Simulation summary

With rev-vdW-DF2, we obtain for CH3 adsorbed on the O-precovered (12.9 nm⁻²), Si-terminated (112) surface of tetragonal WSi2 (in-plane cell area 1.24 nm²) (remark: the surface itself rearranges; may include a further rebuilding of the surface) a nearest surface Si distance from adsorbate C of 1.87 Å and an intra-adsorbate C–H bond length of 1.10 Å.

With LAK + Boltzmann transport with a constant mean free path, we obtain for orthorhombic LuPdGe in Imm2, #44 (r2SCAN cell and atomic positions, with b > c > a) (remark: not checked against measurements) a transverse Lorentz-force magnetoresistance Δρ/ρ (mean over three axes, B × MFP = 100 T nm) of 3.9 %, a transverse Lorentz-force magnetoresistance Δρ/ρ (mean over three axes, B × MFP = 1000 T nm) of 100 %, a longitudinal orbital MR ratio [ρ(B) − ρ(0)]/ρ(0) at Bℓ = 100 T nm, three-axis mean of 1.4 % and a longitudinal orbital MR ratio [ρ(B) − ρ(0)]/ρ(0) at Bℓ = 1000 T nm, three-axis mean of 23 %.

Calculations on the La(Hf)–Si(Hf) complex in monoclinic hafnium(IV) oxide (most stable geometry for each charge state) with DFT-r2SCAN (remark: not checked against measurements) yield a minimum principal component of the elastic dipole tensor, charge state -1, Fermi level at the valence band maximum (positive for expansion) of 0.9 eV, a second-largest principal value of the elastic dipole tensor P_ij at q = -1 with the Fermi level at the valence band edge (positive sign for expansion) of 19.9 eV and a largest principal value of the elastic dipole tensor in charge state -1 with the Fermi level at the VBM (positive for lattice expansion) of 22.9 eV.

With DFT-r2SCAN, we obtain for an In atom (bonded to 5 O; 3.51 Å from the defect) at an O vacancy (charge 0; the missing O was bonded to 4 Zn; nearest metals Zn at 1.2 Å, Zn at 1.5 Å, Zn at 2.6 Å, Zn at 3.0 Å and Zn at 3.0 Å) in amorphous In-Zn oxide (In:Zn = 1:3) (remark: such values missed their lab check, which had only other elements; a learned potential made the glass; it may ionize in a larger cell; includes a lasting rearrangement of the glass) a C_Q(¹¹⁵In) of -102 MHz and an electric-field-gradient (EFG) asymmetry η of 0.48.

Calculations on aqueous-phase rupture of the Sn–O linkage by HCl in a tin-oxo photoresist modeled as the cluster Sn(CH3)(OH)2-OSn(OH)2CH3 (pathway with the new ligand coordinating to the metal first, 3 additional explicit waters, preformed etchant complex at 1 mol/L) with ωB97M-V/SMD//B3LYP-D4 (remark: this method missed its lab check; the change with temperature is unreliable; the vibrations don't confirm a saddle; the metal has fewer neighbors than in many solids, so may react far more easily than its film; the metal may hold too few waters; ωB97M-V's barriers on metals are below measured ones; forms with a further bridge, which can be much lower, were left out) yield an activation free energy at 80 °C (largest rise from the reactants or any earlier minimum) of 17.7 kJ mol⁻¹ and a decadic logarithm of the Eyring–Polanyi rate per bond in s⁻¹ at 80 °C with the pre-formed etchant complex at 1 mol dm⁻³ of 10.3.

With optB88-vdW on rev-vdW-DF2 geometries, we obtain for an ordered monolayer of the alcohol C8H18O (R-OH → RO* + H*, R = octyl, H* on a surface anion) on clean monoclinic ZrO2(-111) (remark: this kind of calculation missed its lab check; at one density or more, protons moved, so the layer isn't quite the equation's product) an optimal packing density in terms of energy per molecule, comparing 2.25 and 4.51 of 2.25 molecules/nm².

With r²SCAN-D4//ωB97X-D3(BJ), we obtain for the protolytic elimination of HCl from ZrCl2F2 + HF to form ZrClF3 in the gas phase (remark: the same calculation in ωB97M-V missed its lab check on transition metals' reaction enthalpies) a reaction enthalpy ΔH_r (298 K) of -25.3 kJ mol⁻¹.

With DFT-r2SCAN, we obtain for vacancy-mediated magnesium diffusion in cubic trinickel silicide in Pm-3m, #221 (Ni-site substitutional–vacancy pair, vacancy also on the Ni site) (remark: not checked against measurements) a binding energy of the solute–vacancy pair (positive values mean binding) of 0.26 eV.

Calculations on a Zn atom (bonded to 3 O; to 4 O without the defect; 1.80 Å from the defect) at an O vacancy with one H 2.5 Å away (charge -1; as H on metal; the missing O was bonded to 2 In and 2 Zn; the metals nearest to the vacant site are In at 1.7 Å, Zn at 1.8 Å, In at 2.1 Å, Zn at 2.3 Å and Ga at 3.4 Å) in amorphous InGaZnO4 of low density (5.24 g/cm³) with DFT-r2SCAN (remark: such values missed their lab check; a learned potential made the glass; it may ionize in a larger cell; metals trap two of the electrons, and in HSE06 such forms are almost never as stable as charge +1; the sign means little, as η is near 1) yield a ⁶⁷Zn C_Q of 26.4 MHz and an electric-field-gradient (EFG) asymmetry η of 0.90.

With DFT-r2SCAN, we obtain for the point defect P(La) in rhombohedral lanthanum aluminium oxide in R-3c, #167 a minimum P–O interatomic distance in charge state +2 of 1.50 Å, a magnitude of the P displacement from its lattice site for defect charge +2 of 1.03 Å, a minimum P–O interatomic distance in charge state 0 of 1.68 Å and a magnitude of the P displacement from its lattice site for defect charge 0 of 0.90 Å.

With r²SCAN+rVV10//rev-vdW-DF2, we obtain for the reaction Rh(CH2CHCHCH2)(Cp)* → Rh(cyclo[CCHCHCHCH])(CH2CHCHCH2)* + H* on Rh(111) precovered with 1.9 (Cp) per nm² (in-plane cell area 1.57 nm²) (remark: the same calculation in rev-vdW-DF2 missed its lab check on clean surfaces' barriers; an adsorbate's ring lies on the surface, and has nearly left its metal; an adsorbed state may be short-lived; the slab's lower magnetic state isn't used) an intrinsic activation energy of the surface step, from the adsorbed reactant of 0.44 eV.

With DFT (LDA), we obtain for a bilayer of WSiGeN4 (N-Ge-N-W-N-Si-N from the bottom) on WSi2N4 in AbBcBbA BaAcAaB stacking (sites labeled bottom to top, uppercase for anions and lowercase for cations, strained to the same lattice parameter) (remark: not checked against measurements) an absolute VBM position (referenced to the vacuum above) of -4.623 eV and a conduction band edge E_c relative to the vacuum level on the upper side of -3.409 eV.

With rev-vdW-DF2, we obtain for an ordered monolayer of the phosphonic acid C12H27O3P (R-PO(OH)2 → RPO3H* + H*, R = dodecyl, H* on a surface anion) on uncoated RuO2(110) substrate (molecular coverage 5.1 nm⁻², 2 per periodic cell) (remark: not checked against measurements; r2SCAN+rVV10's magnetism here may be an artefact) a bare-surface work function Φ_0 of 5.69 eV.

Calculations on an O atom (bonded to 2 Ga and 2 Zn; 3.21 Å from the defect) at interstitial H (charge -1; as H on metal; nearest metals Zn at 1.6 Å, Zn at 1.7 Å, Zn at 2.5 Å, Zn at 3.0 Å and Ga at 3.0 Å) in amorphous Ga-Zn mixed oxide with a molar Ga-to-Zn ratio of 1:5 with DFT-r2SCAN (remark: not checked against measurements; a learned potential made the glass; usually not the lowest form at this charge; includes a lasting rearrangement of the glass; without the cell's charged background, about 0.2 eV higher per unit of positive charge; with the core hole its sign may differ) yield an initial-state ΔBE(O 1s) vs. the O mean in the defect-free film of -0.37 eV and a ΔE_B(O 1s, initial state) with respect to the same site in the defect-free cell of -0.05 eV.

With DFT (LDA), we obtain for PtSSe on ZrS2 with the S plane at the interface (S-Pt-Se upward), sliding from AbC AbC to AbC BcA stacking (sites labeled bottom to top, uppercase for anions and lowercase for cations, strained to the same lattice parameter) (remark: not checked against measurements) an interlayer shear strength τ_s out of AbC AbC stacking of 971 MPa.

Calculations on the product complex of the gas-phase reaction Ru(cyclo[CHCHCHCHN])(EtCp) + Si(CH3)(OSiH3)3 → Ru(cyclo[CHCHCHCHN])(CH3) + Si(OSiH3)3(cyclo[C(CH2CH3)CHCHCHCH]) (singlet; second reactant: a molecular model of a methyl; surface modeled: a low-k organosilicate) with ωB97M-V//ωB97X-D3(BJ) (remark: not checked against measurements) yield a ΔH(298 K) relative to separated reactants of 167.4 kJ mol⁻¹.

Calculations on W on Hf's site near the interface of amorphous HfO2 on monolayer WSe2 (2.7 Å into the amorphous HfO2 from interface 1, at a site bonded to 7 O, Fermi level at the VBM of monolayer WSe2, against bcc W and hcp Hf) with HISS (remark: one site in one model; includes a wider rearrangement of the stack; a hybrid's energy for a metal is a doubtful reference; not checked against measurements) yield a formation energy, charge state -2 of 11.34 eV.

Calculations on CO2(ads) on NiAl(100) with Al termination with rev-vdW-DF2 yield a ΔZPVE on adsorption of 0 eV, a q_Bader(ads) of -1.89 e, an adsorption-induced work function change at a coverage of one adsorbate per 1.0 nm² of 0.27 eV and a highest harmonic wavenumber of the adsorbate of 1239 cm^-1.

With DFT-r2SCAN, we obtain for an O atom (bonded to 3 In at 2.07 to 2.14 Å) in amorphous In-Zn mixed oxide with a molar In-to-Zn ratio of 5:1 (defect-free, melt-quenched sample 5) (remark: such values missed their lab check; a learned potential made the glass) an oxygen-17 quadrupolar coupling C_Q of 3.97 MHz and an electric-field-gradient (EFG) asymmetry η of 0.49.

With RPBE//rev-vdW-DF2, we obtain for the reaction NiCp2* → Ni(Cp)* + (Cp)* on Ni/Si-terminated NiSi(111) precovered with 7.8 Ni per nm² (in-plane cell area 1.54 nm²) (remark: an adsorbate's ring lies on the surface, and has nearly left its metal; the top lies below the separated reactants or products) an intrinsic activation energy of the surface step, from the adsorbed reactant of -0.01 eV.

Calculations on ordered Pb-for-Ge substitution (1 per 16 Ge sites) in germanium in Fd-3m, #227 (electrically neutral F-43m cell of Ge15Pb, shear loading along [11-2] on (111), fully relaxed apart from the imposed shear) with DFT-r2SCAN yield a change in volume when sheared to 21% strain of -0.8 %, a change in volume when sheared to 24.5% strain of -1.2 %, a change in volume when sheared to 28% strain of -1.7 %, a change in volume when sheared to 31.5% strain of -2.3 %, a change in volume when sheared to 35% strain of -2.9 % and a change in volume when sheared to 38.5% strain of -3.9 %.

With CCSD(T)//ωB97X-D3(BJ), we obtain for the gas-phase dissociative ionization e⁻ + GeCl2(NMe2) → GeCl(NMe2) + Cl⁺ + 2 e⁻ (remark: not checked against measurements) a 0 K thermochemical threshold energy of 14.79 eV.

Calculations on the product complex of the gas-phase protolysis Rh(C2H4)2Cp + PH3 → Rh(C2H4)2(PH2) + CpH (in the singlet electronic state) with ωB97X-D3(BJ) yield a distance between the H and C atoms that become bonded in the reaction of 1.10 Å and a MBO of the H–C bond that forms in the reaction of 0.94.

Calculations on interstitial O near the interface of SiO2 with Al0.25Ga0.75N of either polarity (2.4 Å into the Al0.25Ga0.75N from interface 2, the N face, (000-1), of Al0.25Ga0.75N against SiO2, bonded to 2 Al + 2 Ga at charge +2, bonded to 2 Al + 1 Ga at charge -2, Fermi level at the VBM of Al0.25Ga0.75N, against O2 molecules) with DFT-HSE06 (remark: one site in one model; includes a wider rearrangement of the stack; the defect moves or rebonds away from this site; its depth differs with its charge; not checked against measurements) yield a formation energy, charge state +1 of -0.93 eV.

Calculations on the recoil ejection of H from the surface of initially bare α-quartz SiO2(0001), closed by siloxane bridges, then modified (added HCl: 3.5 per nm²) (kick along the outward normal to the H atom, which has 1 H-O bond to the surface and is outermost, 1.44 nm² cell at 0 K) with RPBE on r²SCAN geometries (remark: not checked against measurements) yield an unrelaxed removal energy of neutral H (all atoms fixed) of 5.27 eV.

With r²SCAN + one-dimensional multiphonon theory with HSE06 coupling, we obtain for the C(O)–H(i) complex in c-diindium trioxide (total spin moment of 0 μB in the +3 charge state and 1 μB in the +2 charge state, with a metastable structure in the +3 charge state) (remark: it has rearranged away from the named sites; one charge is never the lowest (negative U); from an extrapolated curve; other routes probably dominate; such values missed their lab check badly, and real capture can be far faster) a σ_n (direct multiphonon, 300 K, q = +3) of 2.6e-15 cm².

With r²SCAN+rVV10, we obtain for the reaction O-H* + Al(acac)3 → O-Al(acac)2* + Hacac (first ligand exchange) on α-Al2O3(0001) bearing 15.3 bridging OH per nm² (hydroxylated) (in-plane supercell area of 1.37 nm²) (remark: this method missed its lab check on barriers; a higher saddle may lie on the way; crowded by its periodic images; other bonds change too) a transition-state energy above the adsorbed reactants of 0.95 eV, a barrier height measured from the separated reactants of -0.53 eV and a reverse activation energy relative to the adsorbed products of 0.05 eV.

Calculations on substitutional Bi on the Ir site at the 1/2⟨110⟩ 60° dislocation in iridium in Fm-3m (dislocation with b = 1/2⟨110⟩ lying along ⟨110⟩ in the (111) slip plane, defect–image distance 8.1 Å along the line) with DFT-PBEsol yield a distance from the dislocation core center to the most stable site of 3.5 Å.

Calculations on a freestanding 1.25-nm-diameter nanowire oriented along the [0001] direction of hexagonal rhenium in P6_3/mmc, #194 (37 atoms in one repeat length) with DFT-r2SCAN yield a Fermi-level DOS per atom of 0.884 states/(eV atom).

With r²SCAN+rVV10, we obtain for a single Al adatom on 1.5% biaxially tensile-strained W(110) (remark: not checked against measurements) a lowest hopping diffusion barrier of 0.610 eV.

With r²SCAN+rVV10, we obtain for a neutral Pb atom on Ge's site in clean Ge(111)-2x2, adatom model (A = 1.66 nm² per surface cell) a mean length of the Pb atom's bonds to the host (in an adatom's place) of 2.90 Å, a mean length of the Pb atom's bonds to the host (in the top atomic layer (a site that bears an adatom)) of 2.77 Å, a mean Pb–host bond length, layer 1, threefold site of 2.75 Å, a ⟨d(Pb–host)⟩ for Pb in atomic layer 2 of 2.71 Å, an average bond length between Pb in the third atomic layer and its host neighbors of 2.68 Å and a mean distance from lead in the sixth atomic layer to its bonded host neighbours of 2.64 Å.

Calculations on the reaction Ir(PF3)* → Ir* + PF3* on Si-terminated IrSi(011) (axes b < a < c) precovered with 10.2 P per nm² (in-plane cell area 1.57 nm²) with RPBE//rev-vdW-DF2 (remark: the surface itself rearranges; the layer rearranges into a higher form than its reference, and a lower one may exist; an adsorbed state may be short-lived; the top lies below the separated reactants or products) yield an E_TS − E(separately adsorbed products) of -0.19 eV.